DFT results

| Formula | Symmetry | Method | Remark | Result |
|---|---|---|---|---|
| Hf2Si | I4/mcm | DFT (r2SCAN) | - | elongation of the equilibrium shape 1; flatness of the equilibrium shape 1.04; mean surface energy of the equilibrium shape 2.303 J/m²; formation energy of a 5 nm particle -0.455 eV per atom; sphericity of the equilibrium shape 0.96 |
| Fe8Co2Si | C2/m | DFT (r2SCAN) | - | elongation of the equilibrium shape 1.014; flatness of the equilibrium shape 1.05; mean surface energy of the equilibrium shape 2.44 J/m²; formation energy of a 5 nm particle 0.097 eV per atom; sphericity of the equilibrium shape 0.96 |
| Nb5Se4 | I4/m | r2SCAN+rVV10 | - | elongation of the equilibrium shape 1.62; flatness of the equilibrium shape 1; share of the equilibrium shape on its main form of face 41 %; mean surface energy of the equilibrium shape 1.02 J/m²; formation energy of a 5 nm particle -0.659 eV per atom; sphericity of the equilibrium shape 0.90 |
| zinc-blende GaSb | F-43m | r2SCAN+rVV10 | - | elongation of the equilibrium shape 1; flatness of the equilibrium shape 1; mean surface energy of the equilibrium shape 0.715 J/m²; formation energy of a 5 nm particle -0.046 eV per atom; sphericity of the equilibrium shape 0.95 |
| ThW2Si2C | P4/mmm | DFT (r2SCAN) | - | elongation of the equilibrium shape 1; flatness of the equilibrium shape 1.21; share of the equilibrium shape on its main form of face 33 %; mean surface energy of the equilibrium shape 2.03 J/m²; formation energy of a 5 nm particle -0.189 eV per atom; sphericity of the equilibrium shape 0.96 |
| Sc5Rh2Ga5 | Immm | DFT (r2SCAN) | - | elongation of the equilibrium shape 1.14; flatness of the equilibrium shape 1.03; share of the equilibrium shape on its main form of face 20 %; mean surface energy of the equilibrium shape 1.467 J/m²; formation energy of a 5 nm particle -0.594 eV per atom; sphericity of the equilibrium shape 0.96 |
| Co21B6Sb2 | Fm-3m | DFT (r2SCAN) | - | elongation of the equilibrium shape 1; flatness of the equilibrium shape 1; mean surface energy of the equilibrium shape 2.02 J/m²; formation energy of a 5 nm particle 0.080 eV per atom; sphericity of the equilibrium shape 0.93 |
| Nb6PtCu | Pm-3 | DFT (r2SCAN) | - | elongation of the equilibrium shape 1; flatness of the equilibrium shape 1; share of the equilibrium shape on its main form of face 40 %; mean surface energy of the equilibrium shape 2.437 J/m²; formation energy of a 5 nm particle 0.105 eV per atom; sphericity of the equilibrium shape 0.98 |
| RbC4O4N3H2 | P21/c | DFT (r2SCAN) | - | elongation of the equilibrium shape 1.24; flatness of the equilibrium shape 2.74; share of the equilibrium shape on its main form of face 45 %; mean surface energy of the equilibrium shape 0.13 J/m²; formation energy of a 5 nm particle -0.696 eV per atom |
| GdNiAl2 | Cmcm | DFT (r2SCAN) | - | elongation of the equilibrium shape 1.01; flatness of the equilibrium shape 1.17; share of the equilibrium shape on its main form of face 23 %; mean surface energy of the equilibrium shape 1.517 J/m²; formation energy of a 5 nm particle -0.421 eV per atom; sphericity of the equilibrium shape 0.96 |
| Sr2LaSbO6 | P21/c | DFT (r2SCAN) | - | elongation of the equilibrium shape 1.011; flatness of the equilibrium shape 1.03; share of the equilibrium shape on its main form of face 26 %; mean surface energy of the equilibrium shape 1.06 J/m²; formation energy of a 5 nm particle -2.724 eV per atom; sphericity of the equilibrium shape 0.94 |
| PtTe5 | P2/m | r2SCAN+rVV10 | - | elongation of the equilibrium shape 1.14; flatness of the equilibrium shape 1.396; share of the equilibrium shape on its main form of face 40 %; mean surface energy of the equilibrium shape 0.34 J/m²; formation energy of a 5 nm particle -0.088 eV per atom; sphericity of the equilibrium shape 0.87 |
| YMoO3 | Pnma | r2SCAN+rVV10 | - | elongation of the equilibrium shape 1.02; flatness of the equilibrium shape 1.02; share of the equilibrium shape on its main form of face 41 %; mean surface energy of the equilibrium shape 1.88 J/m²; formation energy of a 5 nm particle -2.687 eV per atom; sphericity of the equilibrium shape 0.95 |
| La5Si4 | P41212 | DFT (r2SCAN) | - | elongation of the equilibrium shape 1; flatness of the equilibrium shape 1.05; share of the equilibrium shape on its main form of face 35 %; mean surface energy of the equilibrium shape 0.942 J/m²; formation energy of a 5 nm particle -0.560 eV per atom; sphericity of the equilibrium shape 0.97 |
| TiNbC2 | R-3m | DFT (r2SCAN) | - | elongation of the equilibrium shape 1; flatness of the equilibrium shape 1; share of the equilibrium shape on its main form of face 100 %; mean surface energy of the equilibrium shape 1.607 J/m²; formation energy of a 5 nm particle -0.680 eV per atom; sphericity of the equilibrium shape 0.81 |
| Pd3Te4 | C2/m | DFT (r2SCAN) | - | elongation of the equilibrium shape 1.1; flatness of the equilibrium shape 1.51; share of the equilibrium shape on its main form of face 32 %; mean surface energy of the equilibrium shape 0.332 J/m²; formation energy of a 5 nm particle -0.277 eV per atom; sphericity of the equilibrium shape 0.87 |
| antiperovskite Yb3SnO | - | DFT (r2SCAN) | - | elongation of the equilibrium shape 1; flatness of the equilibrium shape 1; mean surface energy of the equilibrium shape 1.131 J/m²; formation energy of a 5 nm particle -1.589 eV per atom; sphericity of the equilibrium shape 0.98 |
| Sc5GaS4 | I4/m | DFT (r2SCAN) | - | elongation of the equilibrium shape 1; flatness of the equilibrium shape 1.01; mean surface energy of the equilibrium shape 0.734 J/m²; formation energy of a 5 nm particle -1.703 eV per atom; sphericity of the equilibrium shape 0.82 |
| Mn2AlSi | I4/mmm | DFT (r2SCAN) | - | elongation of the equilibrium shape 1.13; flatness of the equilibrium shape 1; mean surface energy of the equilibrium shape 1.416 J/m²; formation energy of a 5 nm particle -0.155 eV per atom; sphericity of the equilibrium shape 0.90 |
| Li3LaGa2 | C2/m | r2SCAN+rVV10 | - | elongation of the equilibrium shape 1.11; flatness of the equilibrium shape 1.114; share of the equilibrium shape on its main form of face 18 %; mean surface energy of the equilibrium shape 0.82 J/m²; formation energy of a 5 nm particle -0.241 eV per atom; sphericity of the equilibrium shape 0.94 |
| LiCu2PSe4 | I-42m | r2SCAN+rVV10 | with most of the surface rearranged | elongation of the equilibrium shape 1.03; flatness of the equilibrium shape 1; share of the equilibrium shape on its main form of face 69 %; mean surface energy of the equilibrium shape 0.46 J/m²; formation energy of a 5 nm particle -0.349 eV per atom; sphericity of the equilibrium shape 0.92 |
| TbNiGe | Pnma | DFT (r2SCAN) | - | elongation of the equilibrium shape 1.2; flatness of the equilibrium shape 1.11; share of the equilibrium shape on its main form of face 42 %; mean surface energy of the equilibrium shape 1.32 J/m²; formation energy of a 5 nm particle -0.648 eV per atom; sphericity of the equilibrium shape 0.92 |
| La3Zn3Ga2 | Cmcm | r2SCAN+rVV10 | - | elongation of the equilibrium shape 1.08; flatness of the equilibrium shape 1.146; mean surface energy of the equilibrium shape 1.09 J/m²; formation energy of a 5 nm particle -0.323 eV per atom; sphericity of the equilibrium shape 0.93 |
| HfAg | P4/nmm | DFT (r2SCAN) | - | elongation of the equilibrium shape 1; flatness of the equilibrium shape 1.31; share of the equilibrium shape on its main form of face 20 %; mean surface energy of the equilibrium shape 1.70 J/m²; formation energy of a 5 nm particle 0.150 eV per atom; sphericity of the equilibrium shape 0.95 |